DFT results

1. Ba3BiSb (No. 14): r2SCAN+rVV10 C44 17.7 GPa, C55 6.4 GPa, C66 13.9 GPa, C15 -0.6 GPa, C25 -0.6 GPa, C35 -7.9 GPa
2. Cs2Ag2TiS4 (No. 132): r2SCAN+rVV10 average atomic basin volume of cesium from Bader analysis 35.5 Å3, average atomic basin volume of silver from Bader analysis 21.8 Å3, average atomic basin volume of titanium from Bader analysis 9.8 Å3, average atomic basin volume of sulfur from Bader analysis 30.2 Å3
3. PdV2Te6 (No. 12): r2SCAN+rVV10 ΔE_f -0.41 eV per atom
4. Y11In6Si4 (No. 139): DFT-r2SCAN Y 4d contribution to N(E_F) in states per eV per Y atom 0.51, In 5s contribution to N(E_F) in states per eV per In atom 0.023, In 5p contribution to N(E_F) in states per eV per In atom 0.43, Si 3p contribution to N(E_F) in states per eV per Si atom 0.14
5. Nb2Mo (I4/mmm): DFT-r2SCAN 4d-projected electron count per Nb site in the occupied bands 4.2, DOS-weighted average of E − E_F over occupied Nb 4d states -1.88 eV, 4d-projected electron count per Mo site in the occupied bands 5.3, DOS-weighted average of E − E_F over occupied Mo 4d states -1.93 eV
6. SrPdNpSe3 (No. 11): r2SCAN+rVV10 atomic volume 25.8 Å3/atom
7. Sc2Ag2Zn15 (No. 166): DFT-r2SCAN small-sphere absorption in water over the 400–700 nm range 12 μm²/μm³, small-sphere absorption in water over the 700–1350 nm range 5.1 μm²/μm³
8. MgTi2Pd9 (No. 123): DFT-r2SCAN Ti 3d contribution to N(E_F) in states per eV per Ti atom 0.68, Pd 4d contribution to N(E_F) in states per eV per Pd atom 0.45
9. LaCu2Sn (No. 59): DFT-r2SCAN real part of the dielectric function at 633 nm -1.7, ε_2 at 633 nm 14
10. CrCoIr2 (No. 63): DFT-r2SCAN density of states at the Fermi level 0.63 per eV per atom
11. Y2Ir2Si2C (No. 12): DFT-r2SCAN total DOS at the Fermi energy calculated with SOC 0.42 per eV per atom, atomisation energy per atom including spin-orbit effects 6.31 eV per atom
12. YCu2Sb2 (No. 63): DFT-r2SCAN average imaginary part of the interband relative permittivity (800–2500 nm) 30